Simulation summary

DyCd (space group Pm-3m)
functional: r²SCAN
electrons per atom (filled shells, Dy 5d): 2.5
band centre from the Fermi level (filled shells, Dy 5d): -1.69 eV
electrons per atom (filled shells, Cd 4d): 9.9
band centre from the Fermi level (filled shells, Cd 4d): -8.96 eV

FeCo3Ga2 (space group P-3m1)
functional: r²SCAN
electrons per atom (filled shells, Fe 3d): 6.6
band centre from the Fermi level (filled shells, Fe 3d): -3.22 eV
electrons per atom (filled shells, Co 3d): 7.9
band centre from the Fermi level (filled shells, Co 3d): -1.99 eV
electrons per atom (filled shells, Ga 4s): 1.2
band centre from the Fermi level (filled shells, Ga 4s): -7.68 eV

AgSbO3 (space group C2/m)
functional: r²SCAN
electrons per atom (filled shells, O 2p): 5.0
band centre from the valence band top (filled shells, O 2p): -3.71 eV

EuAmZrVO6 (space group Cm)
functional: r²SCAN+U
electrons per atom (filled shells, Eu 5d): 0.9
band centre from the Fermi level (filled shells, Eu 5d): -5.04 eV
electrons per atom (filled shells, Eu 4f): 6.7
band centre from the Fermi level (filled shells, Eu 4f): -0.47 eV
electrons per atom (filled shells, Am 6d): 1.0
band centre from the Fermi level (filled shells, Am 6d): -5.17 eV

Fr2DyAgCl6 (space group Fm-3m)
functional: r²SCAN+rVV10
electrons per atom (filled shells, Ag 4d): 9.9
band centre from the valence band top (filled shells, Ag 4d): -1.46 eV
electrons per atom (filled shells, Dy 5d): 1.7
electrons per atom (filled shells, Cl 3p): 5.6
band centre from the valence band top (filled shells, Cl 3p): -2.21 eV

C11H12CoN2O4 (space group P-1)
functional: r²SCAN+rVV10
electrons per atom (filled shells, N 2p): 3.6
band centre from the valence band top (filled shells, N 2p): -6.23 eV
electrons per atom (filled shells, H 1s): 0.7
band centre from the valence band top (filled shells, H 1s): -6.43 eV
electrons per atom (filled shells, Co 3d): 7.2
band centre from the valence band top (filled shells, Co 3d): -1.76 eV

C14H14AgN5O3 (space group P2/c)
functional: r²SCAN+rVV10
electrons per atom (filled shells, N 2p): 3.1
band centre from the valence band top (filled shells, N 2p): -5.20 eV
electrons per atom (filled shells, H 1s): 0.7
band centre from the valence band top (filled shells, H 1s): -6.12 eV

TlSnPS4 (space group Pna2_1)
functional: r²SCAN+rVV10
electrons per atom (filled shells, Tl 6s): 1.9
band centre from the valence band top (filled shells, Tl 6s): -4.27 eV
electrons per atom (filled shells, Tl 6p): 0.9
electrons per atom (filled shells, Sn 5s): 1.9
band centre from the valence band top (filled shells, Sn 5s): -5.02 eV
electrons per atom (filled shells, Sn 5p): 1.6

RhAgIn2 (space group P4/mmm)
functional: r²SCAN
electrons per atom (filled shells, Rh 4d): 8.5
band centre from the Fermi level (filled shells, Rh 4d): -2.39 eV
electrons per atom (filled shells, Ag 4d): 9.8
band centre from the Fermi level (filled shells, Ag 4d): -5.53 eV
electrons per atom (filled shells, In 5s): 1.1
band centre from the Fermi level (filled shells, In 5s): -6.63 eV

CrMnB (space group C2/c)
functional: r²SCAN
electrons per atom (filled shells, Cr 3d): 5.1
band centre from the Fermi level (filled shells, Cr 3d): -2.49 eV
electrons per atom (filled shells, Mn 3d): 5.8
band centre from the Fermi level (filled shells, Mn 3d): -2.45 eV
electrons per atom (filled shells, B 2p): 2.7
band centre from the Fermi level (filled shells, B 2p): -4.53 eV

Tl2HfF6 (space group P-3m1)
functional: r²SCAN
electrons per atom (filled shells, Tl 6s): 1.9
band centre from the valence band top (filled shells, Tl 6s): -1.29 eV
electrons per atom (filled shells, Tl 6p): 0.4
band centre from the valence band top (filled shells, Tl 6p): -2.92 eV
electrons per atom (filled shells, Hf 5d): 1.5
band centre from the valence band top (filled shells, Hf 5d): -3.48 eV

Y3Ru2Ga4 (space group C2/m)
functional: r²SCAN
electrons per atom (filled shells, Ga 4p): 2.2
band centre from the Fermi level (filled shells, Ga 4p): -2.40 eV

potassium arsenide (space group P6_3/mmc)
functional: r²SCAN+rVV10
electrons per atom (filled shells, K 3p): 6.0
band centre from the valence band top (filled shells, K 3p): -14.75 eV
electrons per atom (filled shells, As 4s): 1.8
band centre from the valence band top (filled shells, As 4s): -8.45 eV
electrons per atom (filled shells, As 4p): 4.8
band centre from the valence band top (filled shells, As 4p): -0.34 eV

CaZr3Rh4 (space group R-3m)
functional: r²SCAN
electrons per atom (filled shells, Zr 4d): 2.9
band centre from the Fermi level (filled shells, Zr 4d): -2.98 eV
electrons per atom (filled shells, Rh 4d): 8.4
band centre from the Fermi level (filled shells, Rh 4d): -2.96 eV

Li3MnSiO4(CO3) (space group P2_1/m)
functional: r²SCAN+U
electrons per atom (filled shells, O 2p): 5.0
band centre from the valence band top (filled shells, O 2p): -3.49 eV

Li2TlSbBr6 (space group R-3)
functional: r²SCAN+rVV10
electrons per atom (filled shells, Br 4p): 5.5
band centre from the valence band top (filled shells, Br 4p): -2.42 eV

YScNi2 (space group P4/mmm)
functional: r²SCAN
electrons per atom (filled shells, Y 4d): 2.3
band centre from the Fermi level (filled shells, Y 4d): -2.23 eV
electrons per atom (filled shells, Sc 3d): 1.9
band centre from the Fermi level (filled shells, Sc 3d): -2.14 eV
electrons per atom (filled shells, Ni 3d): 8.9
band centre from the Fermi level (filled shells, Ni 3d): -1.94 eV

Tl2CoGeO6 (space group R3)
functional: r²SCAN+U
electrons per atom (filled shells, Tl 6s): 0.8
band centre from the valence band top (filled shells, Tl 6s): -5.83 eV
electrons per atom (filled shells, Tl 6p): 0.7
band centre from the valence band top (filled shells, Tl 6p): -3.64 eV
electrons per atom (filled shells, Co 3d): 7.2
band centre from the valence band top (filled shells, Co 3d): -2.47 eV

C12H22Br2 (space group C2/c)
functional: r²SCAN+rVV10
electrons per atom (filled shells, C 2p): 3.2
electrons per atom (filled shells, H 1s): 0.7
band centre from the valence band top (filled shells, H 1s): -4.86 eV
electrons per atom (filled shells, Br 4p): 5.2
band centre from the valence band top (filled shells, Br 4p): -1.77 eV

NaBiWTeO8 (space group I-4)
functional: r²SCAN
electrons per atom (filled shells, Te 5s): 0.7
band centre from the valence band top (filled shells, Te 5s): -8.73 eV
electrons per atom (filled shells, Te 5p): 1.3
band centre from the valence band top (filled shells, Te 5p): -4.73 eV
electrons per atom (filled shells, O 2p): 4.9
band centre from the valence band top (filled shells, O 2p): -2.26 eV

Sr3ScAs3 (space group Pnma)
functional: r²SCAN+rVV10
electrons per atom (filled shells, Sc 3d): 1.7
electrons per atom (filled shells, As 4s): 1.7
band centre from the valence band top (filled shells, As 4s): -9.24 eV
electrons per atom (filled shells, As 4p): 4.7
band centre from the valence band top (filled shells, As 4p): -1.15 eV

TiIrIn (space group C2/m)
functional: r²SCAN
electrons per atom (filled shells, In 5p): 2.1
band centre from the Fermi level (filled shells, In 5p): -3.16 eV

BaCaMgSn2 (space group I-4m2)
functional: r²SCAN
electrons per atom (filled shells, Ba 5p): 6.0
band centre from the Fermi level (filled shells, Ba 5p): -14.21 eV
electrons per atom (filled shells, Sn 5s): 1.6
band centre from the Fermi level (filled shells, Sn 5s): -7.21 eV
electrons per atom (filled shells, Sn 5p): 4.0
band centre from the Fermi level (filled shells, Sn 5p): -1.74 eV

LaScMgGe2 (space group I-4m2)
functional: r²SCAN
electrons per atom (filled shells, La 5d): 2.2
band centre from the Fermi level (filled shells, La 5d): -2.06 eV
electrons per atom (filled shells, La 4f): 0.2
band centre from the Fermi level (filled shells, La 4f): -1.48 eV
electrons per atom (filled shells, Sc 3d): 1.9
band centre from the Fermi level (filled shells, Sc 3d): -1.60 eV

Sc5Ru4Ir (space group P4/mmm)
functional: r²SCAN
electrons per atom (filled shells, Sc 3d): 1.8
band centre from the Fermi level (filled shells, Sc 3d): -1.91 eV
electrons per atom (filled shells, Ru 4d): 7.6
band centre from the Fermi level (filled shells, Ru 4d): -1.65 eV
electrons per atom (filled shells, Ir 5d): 8.1
band centre from the Fermi level (filled shells, Ir 5d): -2.61 eV

C6H4N2O6 (space group P2_1/c)
functional: r²SCAN+rVV10
electrons per atom (filled shells, C 2p): 2.5
band centre from the valence band top (filled shells, C 2p): -5.01 eV
electrons per atom (filled shells, H 1s): 0.5
band centre from the valence band top (filled shells, H 1s): -6.56 eV
electrons per atom (filled shells, O 2p): 4.4
band centre from the valence band top (filled shells, O 2p): -3.87 eV

rock-salt yttrium monosulfide
functional: r²SCAN
electrons per atom (filled shells, Y 4d): 2.2
electrons per atom (filled shells, S 3p): 4.6
band centre from the Fermi level (filled shells, S 3p): -5.61 eV

Hg3(SeO4)(TeO3)2 (space group P2_1)
functional: r²SCAN+rVV10
electrons per atom (filled shells, Hg 5d): 9.9
band centre from the valence band top (filled shells, Hg 5d): -4.73 eV
electrons per atom (filled shells, Te 5s): 1.4
band centre from the valence band top (filled shells, Te 5s): -7.85 eV
electrons per atom (filled shells, Te 5p): 1.9
band centre from the valence band top (filled shells, Te 5p): -4.09 eV

FePa(PO4)2 (space group P-1)
functional: r²SCAN+U
electrons per atom (filled shells, P 3p): 1.0
band centre from the valence band top (filled shells, P 3p): -7.70 eV
electrons per atom (filled shells, O 2p): 5.0
band centre from the valence band top (filled shells, O 2p): -5.44 eV

Y3MnCo3 (space group C2/m)
functional: r²SCAN
electrons per atom (filled shells, Y 4d): 2.1
band centre from the Fermi level (filled shells, Y 4d): -1.87 eV
electrons per atom (filled shells, Mn 3d): 5.6
band centre from the Fermi level (filled shells, Mn 3d): -2.65 eV
electrons per atom (filled shells, Co 3d): 7.9
band centre from the Fermi level (filled shells, Co 3d): -1.92 eV

Cs3AsSe4 (space group Pnma)
functional: r²SCAN+rVV10
electrons per atom (filled shells, Cs 5p): 6.0
band centre from the valence band top (filled shells, Cs 5p): -7.73 eV
electrons per atom (filled shells, As 4s): 1.5
band centre from the valence band top (filled shells, As 4s): -12.07 eV
electrons per atom (filled shells, As 4p): 2.9
electrons per atom (filled shells, Se 4p): 4.8

BaLaBS4 (space group P21/m)
functional: r²SCAN
electrons per atom (filled shells, Ba 5p): 6.0
band centre from the valence band top (filled shells, Ba 5p): -12.37 eV
electrons per atom (filled shells, La 5d): 1.7
electrons per atom (filled shells, La 4f): 0.2
band centre from the valence band top (filled shells, La 4f): -1.40 eV
electrons per atom (filled shells, B 2p): 2.3